First-principles data

A surface Mg atom (bonded to 5 O, and to O of the adsorbate; level with the adsorbate-free surface's top heavy atom; one of 3 alike) beside intact adsorbed W(CO)6 on bare MgO(100) (coverage 0.71 per nm²) was studied in PBEsol ΔSCF on r2SCAN+rVV10 geometries (remark: its lab check passed, but had no case like this; its calibration, in a metal, may not carry over), where its binding energy Eb of the magnesium 2p3/2 level with respect to the vacuum level of the surface without adsorbates (calibrated to one measured line) equals 53.63 eV.